When an arsenic substitutional on silicon in CaCo2SiGe in I4mm, No. 107 (substituted fraction x = 1/5) is calculated with optB86b-vdW (remark: doubtful: it includes the strain energy of another functional's geometry), the substitution energy is -0.04 eV.

We ran WC on a neutral vacancy on the silicon sublattice (site 8 of 11) in SnSi11 in Pm, No. 6 (supercell of 24 atoms) (remark: doubtful) and found that its net spin magnetization integrated over the cell is 0.060 μ_B.

We ran r²SCAN on a neutral vacancy on the indium sublattice in InAuCuBi in P3m1, No. 156 (supercell of 36 atoms) and found that its mean density of states in a window of roughly ±0.4 eV centred on E_F is 0.364 states/eV per atom.

When Y2C3N6 in C2/m, No. 12 is calculated with WC (remark: doubtful: it includes the strain energy of another functional's geometry), the E_form is -0.85 eV/atom.

We ran TASK on the (110) surface of BeSiSb2 in I-42d (12.3 Å film) and found that its computed lowest direct band-gap energy E_dir is 1.117 eV.

When a lead substitutional on bismuth (site 2 of 4) in La4Ni3Bi8 in P-4m2, No. 115 (substituted fraction x = 1/16) is calculated with GGA-PBEsol, the mean density of states in a window of roughly ±0.4 eV centred on E_F is 0.701 states/eV per atom.

We ran WC on an iron substitutional on zinc in Ba2ZnO3 in C2/c, No. 15 (substituted fraction x = 1/4) and found that its net spin magnetization integrated over the cell is 4 μ_B and its maximum site-projected spin moment is 3.346 μ_B.

When a carbon substitutional on nitrogen in Sr4N2BrI in R-3m, No. 166 (substituted fraction x = 1/8) is calculated with MACE-MPA-0 (machine-learned potential), the substitution energy is 2.97 eV.

We ran HSE on a (010)-oriented surface of TaVWSi6 in Fmm2, No. 42 (t_film = 15.8 Å) and found that its mean density of states in a window of roughly ±0.2 eV centred on E_F is 0.330 states/eV per atom.

We ran GGA-PBEsol on SrScSn in P4/nmm, No. 129 and found that its elastic stiffness c33 is 57.22 GPa, its elastic stiffness c44 is 20.05 GPa, its VRH Poisson's ratio is 0.280, its polycrystalline longitudinal sound velocity is 3.872 km/s, its transverse acoustic velocity v_T in polycrystalline form is 2.142 km/s and its Debye characteristic temperature from elastic data is 227.4 K.

We ran optB86b-vdW on VPd3 in Pm-3m and found that its magnetic moment per atom is 0.31 μ_B/atom.

We ran HSE on a neutral vacancy on the barium sublattice in Ba2PdAu3Ga4 in P-4m2, No. 115 (supercell of 30 atoms) and found that its mean density of states in a window of roughly ±0.4 eV centred on E_F is 0.436 states/eV per atom.